- Cu diffusion in the fcc Au matrix, away from grain boundaries: r2SCAN (remark: this method missed its lab check) Cu_Au–V_Au pair migration barrier 0.52 eV